## GaAg in #187
r²SCAN results
unscreened plasma energy of the conduction electrons: 7.92 eV
minimum Drude plasma frequency over polarization directions: 7.82 eV
energy of the lowest plasmon mode: 12.20 eV
plasmonic quality factor −ε_1/ε_2 at 633 nm: 1.4
solar absorptivity of the opaque material: 20 %
T_vis of a 10 nm film: 18 %

## PrMg12 in I4/mmm
r²SCAN results
unscreened plasma energy of the conduction electrons: 4.25 eV
minimum Drude plasma frequency over polarization directions: 3.52 eV
energy of the lowest plasmon mode: 10.98 eV
plasmonic quality factor −ε_1/ε_2 at 633 nm: 1.1
solar absorptivity of the opaque material: 24 %
T_vis of a 10 nm film: 17 %

## NiBa₂Si₃ in #189
r²SCAN results
unscreened plasma energy of the conduction electrons: 2.71 eV
minimum Drude plasma frequency over polarization directions: 1.36 eV
energy of the lowest plasmon mode: 11.99 eV
solar absorptivity of the opaque material: 58 %
T_vis of a 10 nm film: 43 %
spectral width of the indefinite-permittivity range: 0.00 eV

## Al₅Ag₁₂Ca₂ in #166
r²SCAN results
unscreened plasma energy of the conduction electrons: 4.10 eV
minimum Drude plasma frequency over polarization directions: 3.97 eV
energy of the lowest plasmon mode: 8.56 eV
plasmonic quality factor −ε_1/ε_2 at 633 nm: 1.3
solar absorptivity of the opaque material: 25 %
T_vis of a 10 nm film: 31 %

## SrMgAg in P-62m
r²SCAN results
unscreened plasma energy of the conduction electrons: 3.99 eV
minimum Drude plasma frequency over polarization directions: 3.71 eV
energy of the lowest plasmon mode: 8.11 eV
plasmonic quality factor −ε_1/ε_2 at 633 nm: 1.5
solar absorptivity of the opaque material: 25 %
T_vis of a 10 nm film: 44 %

## Sn₃As₂P in #139
r²SCAN results
unscreened plasma energy of the conduction electrons: 8.56 eV
minimum Drude plasma frequency over polarization directions: 8.41 eV
energy of the lowest plasmon mode: 16.14 eV
plasmonic quality factor −ε_1/ε_2 at 633 nm: 0.10
solar absorptivity of the opaque material: 27 %
T_vis of a 10 nm film: 9 %

## AuSc₄AsSe₂ in #10
r²SCAN results
unscreened plasma energy of the conduction electrons: 2.84 eV
minimum Drude plasma frequency over polarization directions: 2.72 eV
energy of the lowest plasmon mode: 16.28 eV
solar absorptivity of the opaque material: 55 %
T_vis of a 10 nm film: 44 %
spectral width of the indefinite-permittivity range: 0.00 eV

## Hf₆Si₂P in #189
r²SCAN results
unscreened plasma energy of the conduction electrons: 2.56 eV
minimum Drude plasma frequency over polarization directions: 1.71 eV
energy of the lowest plasmon mode: 18.50 eV
solar absorptivity of the opaque material: 43 %
T_vis of a 10 nm film: 18 %
spectral width of the indefinite-permittivity range: 0.00 eV

## Pd₅Y₂Ge₂ in #123
r²SCAN results
unscreened plasma energy of the conduction electrons: 3.43 eV
minimum Drude plasma frequency over polarization directions: 3.21 eV
energy of the lowest plasmon mode: 12.87 eV
plasmonic quality factor −ε_1/ε_2 at 633 nm: 0.42
solar absorptivity of the opaque material: 41 %
T_vis of a 10 nm film: 27 %

## V8Rh in I4/mmm
r²SCAN results
unscreened plasma energy of the conduction electrons: 5.19 eV
minimum Drude plasma frequency over polarization directions: 4.45 eV
energy of the lowest plasmon mode: 10.53 eV
plasmonic quality factor −ε_1/ε_2 at 633 nm: 0.18
solar absorptivity of the opaque material: 35 %
T_vis of a 10 nm film: 18 %

## GaZnPd₂Sc₄ in #166
r²SCAN results
unscreened plasma energy of the conduction electrons: 5.05 eV
energy of the lowest plasmon mode: 13.18 eV
solar absorptivity of the opaque material: 45 %
T_vis of a 10 nm film: 48 %
spectral width of the indefinite-permittivity range: 0.00 eV
average interband ε₂ between 800 and 2500 nm: 11

## Ni₁₂EuB₆ in #166
r²SCAN results
unscreened plasma energy of the conduction electrons: 2.80 eV
minimum Drude plasma frequency over polarization directions: 2.70 eV
energy of the lowest plasmon mode: 13.06 eV
plasmonic quality factor −ε_1/ε_2 at 633 nm: 0.34
solar absorptivity of the opaque material: 39 %
T_vis of a 10 nm film: 29 %

## La2NiGe3 in P6/mmm
r²SCAN results
unscreened plasma energy of the conduction electrons: 2.68 eV
minimum Drude plasma frequency over polarization directions: 2.61 eV
energy of the lowest plasmon mode: 13.62 eV
solar absorptivity of the opaque material: 50 %
T_vis of a 10 nm film: 25 %
spectral width of the indefinite-permittivity range: 0.00 eV

## AlCuEr in #189
r²SCAN results
unscreened plasma energy of the conduction electrons: 4.07 eV
minimum Drude plasma frequency over polarization directions: 3.71 eV
energy of the lowest plasmon mode: 14.62 eV
plasmonic quality factor −ε_1/ε_2 at 633 nm: 0.08
solar absorptivity of the opaque material: 42 %
T_vis of a 10 nm film: 24 %

## SrRh3Al2 in P6/mmm
r²SCAN results
unscreened plasma energy of the conduction electrons: 5.23 eV
minimum Drude plasma frequency over polarization directions: 3.41 eV
energy of the lowest plasmon mode: 13.01 eV
plasmonic quality factor −ε_1/ε_2 at 633 nm: 0.82
solar absorptivity of the opaque material: 35 %
T_vis of a 10 nm film: 37 %

## SnY₆Se₃S₂ in #12
r²SCAN results
unscreened plasma energy of the conduction electrons: 3.02 eV
minimum Drude plasma frequency over polarization directions: 2.50 eV
energy of the lowest plasmon mode: 16.60 eV
plasmonic quality factor −ε_1/ε_2 at 633 nm: 0.08
solar absorptivity of the opaque material: 50 %
T_vis of a 10 nm film: 56 %